compound  case  theory  remark  ΔETS relative to the clean surface (gas-phase reference for both) [eV]
decomposition CH3OH* → CH3* + OH* at 1.9 (Cp) nm⁻² precoverage on Ru(0001)  A = 1.59 nm²  RPBE//rev-vdW-DF2  the clean surface's cell may differ in width  0.22